Q: What does transition-state theory on rev-vdW-DF2//r2SCAN+rVV10 (no better than guessing on published processes) give for the initial uptake of tricarbonyl(2,3-dimethylbutadiene)ruthenium after the inhibitor butanal (100 Pa; a full layer wherever it stays) on bare (100)-oriented TiN relative to amorphous Si$_3$N$_4$ with surface group densities of 4.3 nm⁻² for NH$_2$ and 4.3 nm⁻² for NH (precursor pressure at the surface 10 Pa) (remark: this method missed its lab check on sticking probabilities; first steps on ideal surfaces, not a film's selectivity; one patch of a glass that a learned potential made; the limits are for a further step that takes 1 s or no time; the slab has a lower form; this approach missed its lab check on selectivity; uptake on TiN(100) is rough)?
A: The lower limit of the base-10 logarithm of the rate of uptake on TiN(100) relative to that on Si$_3$N$_4$ at 150 °C is -23.7, the lower limit of the base-10 logarithm of the rate of uptake on TiN(100) relative to that on Si$_3$N$_4$ at 250 °C is -19.8, the lower limit of the base-10 logarithm of the rate of uptake on TiN(100) relative to that on Si$_3$N$_4$ at 350 °C is -17.1, the upper limit of log10 of the uptake rate on TiN(100) over that on Si$_3$N$_4$ at 150 °C is -22.4, the upper limit of log10 of the uptake rate on TiN(100) over that on Si$_3$N$_4$ at 250 °C is -18.6 and the upper limit of log10 of the uptake rate on TiN(100) over that on Si$_3$N$_4$ at 350 °C is -16.0.